Relaxed structures from a DFT study of these cases, among others:
- a bilayer of SnSSe (Se-Sn-S from the bottom) on ZrS2 in AbC AbC stacking; sites lettered from the bottom, anions in capitals, strained to a common lattice
- a bilayer of SnSSe (Se-Sn-S from the bottom) on ZrS2 in AbC BcA stacking; sites lettered from the bottom, anions in capitals, strained to a common lattice
- a bilayer of SnSSe (Se-Sn-S from the bottom) on ZrS2 midway between AbC AbC and AbC BcA stacking; sites lettered from the bottom, anions in capitals, strained to a common lattice
- a bilayer of SnSSe (Se-Sn-S from the bottom) on ZrS2 in AbC CaB stacking; sites lettered from the bottom, anions in capitals, strained to a common lattice
- a bilayer of SnSSe (Se-Sn-S from the bottom) on ZrS2 sliding from AbC AbC to AbC BcA stacking; sites lettered from the bottom, anions in capitals, strained to a common lattice
- a bilayer of SnSSe (Se-Sn-S from the bottom) on ZrS2 with its upper layer shifted 1/6 of the cell's long diagonal from AbC CaB stacking; sites lettered from the bottom, anions in capitals, strained to a common lattice
- a bilayer of SnSSe (Se-Sn-S from the bottom) on ZrS2 with its upper layer shifted 5/12 of the cell's long diagonal from AbC CaB stacking; sites lettered from the bottom, anions in capitals, strained to a common lattice
- a bilayer of SnSSe (Se-Sn-S from the bottom) on ZrS2 with its upper layer shifted 7/12 of the cell's long diagonal from AbC CaB stacking; sites lettered from the bottom, anions in capitals, strained to a common lattice

They can include metastable forms, forms that only their symmetry keeps from distorting, and reference structures, such as a clean host or a free molecule. Many lattices were held, and may come from another functional.

A free-standing sheet (3 S, 1 Se, 1 Sn and 1 Zr atoms), relaxed in r2SCAN+rVV10:
6
Lattice="3.2094 -1.8529 0 3.2094 1.8529 0 0 0 24" pbc="T T F"
S 0 0 7.196
Zr 2.14 0 8.624
S 4.279 0 10.053
Se 4.279 0 13.736
Sn 0 0 15.349
S 2.14 0 16.806

A free-standing sheet (3 S, 1 Se, 1 Sn and 1 Zr atoms), relaxed in r2SCAN+rVV10 with the layers' lateral shift held:
6
Lattice="3.2094 -1.8529 0 3.2094 1.8529 0 0 0 24" pbc="T T F"
S 0.001 0 7.324
Zr 2.143 0 8.752
S 4.276 0 10.181
Se 5.359 0 13.608
Sn 1.067 0 15.22
S 3.203 0 16.678

A free-standing sheet (3 S, 1 Se, 1 Sn and 1 Zr atoms), relaxed in r2SCAN+rVV10:
6
Lattice="3.2094 -1.8529 0 3.2094 1.8529 0 0 0 24" pbc="T T F"
S 0 0 7.488
Zr 2.14 0 8.916
S 4.279 0 10.347
Se 0 0 13.445
Sn 2.14 0 15.055
S 4.279 0 16.513

A free-standing sheet (3 S, 1 Se, 1 Sn and 1 Zr atoms), relaxed in r2SCAN+rVV10 with the layers' lateral shift held:
6
Lattice="3.2094 -1.8529 0 3.2094 1.8529 0 0 0 24" pbc="T T F"
S 6.418 0 7.457
Zr 2.139 0 8.885
S 4.281 0 10.316
Se 0.528 0 13.475
Sn 2.677 0 15.086
S 4.819 0 16.543

A free-standing sheet (3 S, 1 Se, 1 Sn and 1 Zr atoms), relaxed in r2SCAN+rVV10 with the layers' lateral shift held:
6
Lattice="3.2094 -1.8529 0 3.2094 1.8529 0 0 0 24" pbc="T T F"
S 0 0 7.425
Zr 2.139 0 8.853
S 4.28 0 10.283
Se 1.065 0 13.508
Sn 3.211 0 15.119
S 5.352 0 16.576

A free-standing sheet (3 S, 1 Se, 1 Sn and 1 Zr atoms), relaxed in r2SCAN+rVV10 with the layers' lateral shift held:
6
Lattice="3.2094 -1.8529 0 3.2094 1.8529 0 0 0 24" pbc="T T F"
S 0 0 7.431
Zr 2.14 0 8.858
S 4.278 0 10.289
Se 1.604 0 13.502
Sn 3.744 0 15.113
S 5.884 0 16.57

A free-standing sheet (3 S, 1 Se, 1 Sn and 1 Zr atoms), relaxed in r2SCAN+rVV10:
6
Lattice="3.2094 -1.8529 0 3.2094 1.8529 0 0 0 24" pbc="T T F"
S 0 0 7.449
Zr 2.14 0 8.876
S 4.279 0 10.306
Se 2.14 0 13.485
Sn 4.279 0 15.096
S 0 0 16.552

A free-standing sheet (3 S, 1 Se, 1 Sn and 1 Zr atoms), relaxed in r2SCAN+rVV10 with the layers' lateral shift held:
6
Lattice="3.2094 -1.8529 0 3.2094 1.8529 0 0 0 24" pbc="T T F"
S 6.418 0 7.312
Zr 2.138 0 8.74
S 4.282 0 10.169
Se 3.203 0 13.621
Sn 5.351 0 15.233
S 1.074 0 16.69

A free-standing sheet (3 S, 1 Se, 1 Sn and 1 Zr atoms), relaxed in rev-vdW-DF2:
6
Lattice="3.2093 -1.8529 0 3.2093 1.8529 0 0 0 24" pbc="T T F"
S 0 0 7.222
Zr 2.14 0 8.655
S 4.279 0 10.091
Se 4.279 0 13.651
Sn 0 0 15.296
S 2.14 0 16.781

A free-standing sheet (3 S, 1 Se, 1 Sn and 1 Zr atoms), relaxed in rev-vdW-DF2 with the layers' lateral shift held:
6
Lattice="3.2093 -1.8529 0 3.2093 1.8529 0 0 0 24" pbc="T T F"
S 0.001 0 7.341
Zr 2.142 0 8.775
S 4.276 0 10.211
Se 5.361 0 13.532
Sn 1.066 0 15.177
S 3.201 0 16.661

A free-standing sheet (3 S, 1 Se, 1 Sn and 1 Zr atoms), relaxed in rev-vdW-DF2:
6
Lattice="3.2093 -1.8529 0 3.2093 1.8529 0 0 0 24" pbc="T T F"
S 0 0 7.499
Zr 2.14 0 8.933
S 4.279 0 10.373
Se 0 0 13.374
Sn 2.14 0 15.017
S 4.279 0 16.5

A free-standing sheet (3 S, 1 Se, 1 Sn and 1 Zr atoms), relaxed in rev-vdW-DF2 with the layers' lateral shift held:
6
Lattice="3.2093 -1.8529 0 3.2093 1.8529 0 0 0 24" pbc="T T F"
S 0 0 7.473
Zr 2.139 0 8.906
S 4.28 0 10.345
Se 0.527 0 13.401
Sn 2.677 0 15.044
S 4.82 0 16.528

A free-standing sheet (3 S, 1 Se, 1 Sn and 1 Zr atoms), relaxed in rev-vdW-DF2 with the layers' lateral shift held:
6
Lattice="3.2093 -1.8529 0 3.2093 1.8529 0 0 0 24" pbc="T T F"
S 0 0 7.438
Zr 2.139 0 8.871
S 4.28 0 10.31
Se 1.063 0 13.435
Sn 3.211 0 15.079
S 5.353 0 16.563

A free-standing sheet (3 S, 1 Se, 1 Sn and 1 Zr atoms), relaxed in rev-vdW-DF2 with the layers' lateral shift held:
6
Lattice="3.2093 -1.8529 0 3.2093 1.8529 0 0 0 24" pbc="T T F"
S 0 0 7.441
Zr 2.14 0 8.874
S 4.278 0 10.313
Se 1.603 0 13.432
Sn 3.744 0 15.076
S 5.885 0 16.559

A free-standing sheet (3 S, 1 Se, 1 Sn and 1 Zr atoms), relaxed in rev-vdW-DF2:
6
Lattice="3.2093 -1.8529 0 3.2093 1.8529 0 0 0 24" pbc="T T F"
S 0 0 7.458
Zr 2.14 0 8.891
S 4.279 0 10.33
Se 2.14 0 13.416
Sn 4.279 0 15.059
S 0 0 16.542

A free-standing sheet (3 S, 1 Se, 1 Sn and 1 Zr atoms), relaxed in rev-vdW-DF2 with the layers' lateral shift held:
6
Lattice="3.2093 -1.8529 0 3.2093 1.8529 0 0 0 24" pbc="T T F"
S 6.417 0 7.328
Zr 2.139 0 8.761
S 4.281 0 10.198
Se 3.203 0 13.545
Sn 5.351 0 15.19
S 1.074 0 16.674

A free-standing sheet (3 S, 1 Se, 1 Sn and 1 Zr atoms), relaxed in optB86b-vdW:
6
Lattice="3.2044 -1.8501 0 3.2044 1.8501 0 0 0 24" pbc="T T F"
S 0 0 7.218
Zr 2.136 0 8.655
S 4.273 0 10.093
Se 4.273 0 13.655
Sn 0 0 15.299
S 2.136 0 16.784

A free-standing sheet (3 S, 1 Se, 1 Sn and 1 Zr atoms), relaxed in optB86b-vdW with the layers' lateral shift held:
6
Lattice="3.2044 -1.8501 0 3.2044 1.8501 0 0 0 24" pbc="T T F"
S 0.001 0 7.337
Zr 2.139 0 8.773
S 4.269 0 10.213
Se 5.352 0 13.535
Sn 1.064 0 15.18
S 3.196 0 16.665

A free-standing sheet (3 S, 1 Se, 1 Sn and 1 Zr atoms), relaxed in optB86b-vdW:
6
Lattice="3.2044 -1.8501 0 3.2044 1.8501 0 0 0 24" pbc="T T F"
S 0 0 7.494
Zr 2.136 0 8.93
S 4.273 0 10.372
Se 0 0 13.379
Sn 2.136 0 15.022
S 4.273 0 16.506

A free-standing sheet (3 S, 1 Se, 1 Sn and 1 Zr atoms), relaxed in optB86b-vdW with the layers' lateral shift held:
6
Lattice="3.2044 -1.8501 0 3.2044 1.8501 0 0 0 24" pbc="T T F"
S 0 0 7.467
Zr 2.135 0 8.903
S 4.274 0 10.344
Se 0.526 0 13.406
Sn 2.673 0 15.049
S 4.812 0 16.533

A free-standing sheet (3 S, 1 Se, 1 Sn and 1 Zr atoms), relaxed in optB86b-vdW with the layers' lateral shift held:
6
Lattice="3.2044 -1.8501 0 3.2044 1.8501 0 0 0 24" pbc="T T F"
S 0 0 7.432
Zr 2.136 0 8.868
S 4.273 0 10.309
Se 1.062 0 13.441
Sn 3.206 0 15.085
S 5.345 0 16.569

A free-standing sheet (3 S, 1 Se, 1 Sn and 1 Zr atoms), relaxed in optB86b-vdW with the layers' lateral shift held:
6
Lattice="3.2044 -1.8501 0 3.2044 1.8501 0 0 0 24" pbc="T T F"
S 0 0 7.435
Zr 2.136 0 8.871
S 4.272 0 10.312
Se 1.601 0 13.438
Sn 3.739 0 15.082
S 5.876 0 16.565

A free-standing sheet (3 S, 1 Se, 1 Sn and 1 Zr atoms), relaxed in optB86b-vdW:
6
Lattice="3.2044 -1.8501 0 3.2044 1.8501 0 0 0 24" pbc="T T F"
S 0 0 7.453
Zr 2.136 0 8.888
S 4.273 0 10.329
Se 2.136 0 13.421
Sn 4.273 0 15.065
S 0 0 16.548

A free-standing sheet (3 S, 1 Se, 1 Sn and 1 Zr atoms), relaxed in optB86b-vdW with the layers' lateral shift held:
6
Lattice="3.2044 -1.8501 0 3.2044 1.8501 0 0 0 24" pbc="T T F"
S 6.407 0 7.324
Zr 2.135 0 8.76
S 4.275 0 10.199
Se 3.198 0 13.549
Sn 5.343 0 15.193
S 1.072 0 16.678

A free-standing sheet (3 S, 1 Se, 1 Sn and 1 Zr atoms), relaxed in LDA:
6
Lattice="3.1611 -1.8251 0 3.1611 1.8251 0 0 0 24" pbc="T T F"
S 0 0 7.31
Zr 2.107 0 8.733
S 4.215 0 10.159
Se 4.215 0 13.602
Sn 0 0 15.226
S 2.107 0 16.692

A free-standing sheet (3 S, 1 Se, 1 Sn and 1 Zr atoms), relaxed in LDA with the layers' lateral shift held:
6
Lattice="3.1611 -1.8251 0 3.1611 1.8251 0 0 0 24" pbc="T T F"
S 0 0 7.439
Zr 2.109 0 8.861
S 4.213 0 10.289
Se 5.279 0 13.472
Sn 1.05 0 15.097
S 3.154 0 16.564

A free-standing sheet (3 S, 1 Se, 1 Sn and 1 Zr atoms), relaxed in LDA:
6
Lattice="3.1611 -1.8251 0 3.1611 1.8251 0 0 0 24" pbc="T T F"
S 0 0 7.606
Zr 2.107 0 9.028
S 4.215 0 10.462
Se 0 0 13.305
Sn 2.107 0 14.927
S 4.215 0 16.393

A free-standing sheet (3 S, 1 Se, 1 Sn and 1 Zr atoms), relaxed in LDA with the layers' lateral shift held:
6
Lattice="3.1611 -1.8251 0 3.1611 1.8251 0 0 0 24" pbc="T T F"
S 0 0 7.579
Zr 2.107 0 9.001
S 4.216 0 10.433
Se 0.518 0 13.332
Sn 2.637 0 14.955
S 4.748 0 16.421

A free-standing sheet (3 S, 1 Se, 1 Sn and 1 Zr atoms), relaxed in LDA with the layers' lateral shift held:
6
Lattice="3.1611 -1.8251 0 3.1611 1.8251 0 0 0 24" pbc="T T F"
S 0 0 7.541
Zr 2.107 0 8.962
S 4.215 0 10.394
Se 1.047 0 13.37
Sn 3.163 0 14.994
S 5.274 0 16.46

A free-standing sheet (3 S, 1 Se, 1 Sn and 1 Zr atoms), relaxed in LDA with the layers' lateral shift held:
6
Lattice="3.1611 -1.8251 0 3.1611 1.8251 0 0 0 24" pbc="T T F"
S 0 0 7.54
Zr 2.107 0 8.96
S 4.215 0 10.392
Se 1.578 0 13.372
Sn 3.688 0 14.996
S 5.797 0 16.461

A free-standing sheet (3 S, 1 Se, 1 Sn and 1 Zr atoms), relaxed in LDA:
6
Lattice="3.1611 -1.8251 0 3.1611 1.8251 0 0 0 24" pbc="T T F"
S 0 0 7.556
Zr 2.107 0 8.976
S 4.215 0 10.408
Se 2.107 0 13.356
Sn 4.215 0 14.98
S 0 0 16.445

A free-standing sheet (3 S, 1 Se, 1 Sn and 1 Zr atoms), relaxed in LDA with the layers' lateral shift held:
6
Lattice="3.1611 -1.8251 0 3.1611 1.8251 0 0 0 24" pbc="T T F"
S 6.321 0 7.422
Zr 2.107 0 8.844
S 4.216 0 10.272
Se 3.156 0 13.49
Sn 5.27 0 15.114
S 1.057 0 16.58

A free-standing sheet (3 S, 1 Se, 1 Sn and 1 Zr atoms), relaxed in r2SCAN+rVV10 with the layers' lateral shift held:
6
Lattice="3.2094 -1.8529 0 3.2094 1.8529 0 0 0 24" pbc="T T F"
S 3.21 1.851 7.383
Zr 2.139 -0.001 8.811
S 4.28 0.003 10.241
Se 1.066 0.455 13.548
Sn 3.211 0.466 15.16
S 5.351 0.469 16.617
